First-principles data

With r2SCAN meta-GGA, we obtain for the (110) surface of BiV3O9 (C2221) an ionization potential (IP) of 7.21 eV.

With r2SCANh, we obtain for Cu24As7S32I (Cm) a volume of 18.3 Å^3/atom.

With DFT (PBEsol), we obtain for the orthorhombic TiTa3Si2(131) surface (Cmmm) a surface energy per unit area of 2.73 J/m2.

Calculations on triclinic Mg7Be15In2Te24 (P1) with DD-RSH-CAM with spin-orbit coupling yield a theoretical band gap of 1.23 eV.